DFT results

1. two-dimensional GeSe monolayer with the SnS-type lattice, at +4% strain along the zigzag axis with the other axis held, uniform polarization reversal at fixed lattice, at the transition state: r²SCAN+rVV10 (remark: not checked against measurements) shortest Ge–Se interatomic distance for Ge with 5 neighbours 2.47 Å, maximum Ge–Se bond length for Ge with coordination number 5 3.46 Å